Compound  System  Functional  Remark  Upper cutoff frequency for 50% of the cumulative phonon thermal conductivity [THz]  Phonon mean free path at 50% cumulative thermal conductivity [nm]
zinc-blende Ge0.5Si0.5  interstitial Mg, ordered structure, +2 charge state, defect concentration 1×10²⁰ cm⁻³, 300 K, RTA, electron-phonon scattering neglected  PBEsol (partly with r2SCAN force constants) + T-matrix and Boltzmann transport  the same calculation in r2SCAN missed its lab check on dopants that give free carriers; the real, disordered material conducts heat much less well  1.6  1000